First-principles data

At the r2SCAN+rVV10 level, MnScAlSe4 (space group P3m1) shows a ΔE_f of -1.25 eV per atom.

At the r2SCAN meta-GGA level, Na2Mg3Pb2 (space group Ibam) shows a ΔE_f of -0.23 eV per atom.

At the r2SCAN+U level, NiCr2ZrO6 (space group P2_1/c) shows a ΔE_f of -2.52 eV per atom.

According to r2SCAN meta-GGA, Ta3Ni2Ga (space group P-3m1) has a ΔE_f of -0.18 eV per atom.

According to r2SCAN+U, copper(II) gallate (space group Pmma) has a ΔE_f of -1.73 eV per atom. In experiments on CuGa2O4 (Fd-3m), the formation enthalpy is -1228 kJ/mol (298 K).

According to r2SCAN+U+rVV10, Mg2B6O9ClF2(NO3) (space group P3) (non-spin-polarized) has a ΔE_f of -2.38 eV per atom.

According to r2SCAN meta-GGA, NiTi2V2N3 (space group P3) has a ΔE_f of -1.32 eV per atom.

At the r2SCAN+U level, LiSc4AlO8 (space group F-43m) (non-spin-polarized) shows a ΔE_f of -3.56 eV per atom.

At the r2SCAN+U+rVV10 level, ZnMnGeO4 (space group Pnma) shows a ΔE_f of -1.89 eV per atom.

According to r2SCAN meta-GGA, carbon (space group Fd-3m) has a ΔE_f of 0.13 eV per atom. When C (Fd-3m) is measured, the formation enthalpy is 1.895 kJ/mol (diamond, 298 K).

At the r2SCAN+rVV10 level, ordered GeSe0.5S0.5 (space group P2_1/m) shows a ΔE_f of -0.24 eV per atom.

At the r2SCAN+U+rVV10 level, AgVNO5 (space group P2_1/c) shows a ΔE_f of -1.14 eV per atom.

At the r2SCAN+rVV10 level, GaSb3O6 (space group P-1) shows a ΔE_f of -1.58 eV per atom.

At the r2SCAN+rVV10 level, Mg5CrAs4 (space group R3m) shows a ΔE_f of -0.64 eV per atom.

According to r2SCAN meta-GGA, PdAgGa2 (space group F-43m) has a ΔE_f of -0.12 eV per atom.

According to r2SCANh, MgBeB4C4 (space group Cm) has a ΔE_f of -0.16 eV per atom.

According to r2SCAN+rVV10, BiCu4O3 (space group P-1) (non-spin-polarized) has a ΔE_f of -0.65 eV per atom.

At the r2SCAN+U level, Ga2VO4 (space group Imma) shows a ΔE_f of -2.17 eV per atom.

At the r2SCAN meta-GGA level, Ca2Ag2SiO5 (space group P2_1/m) shows a ΔE_f of -2.23 eV per atom.

According to HSE06 hybrid DFT, LaYIrO5 (space group C2/m) has a ΔE_f of -2.58 eV per atom.

At the r2SCAN+U level, Al2RuVO6 (space group R3) shows a ΔE_f of -2.49 eV per atom.

At the r2SCAN+rVV10 level, Ag10Cu8Mg2O15 (space group I4_1/a) shows a ΔE_f of -0.72 eV per atom.

According to r2SCAN+rVV10, NiSn2Te3 (space group P3) has a ΔE_f of -0.20 eV per atom.

According to r2SCAN meta-GGA, FePd6AlB (space group P4) has a ΔE_f of -0.38 eV per atom.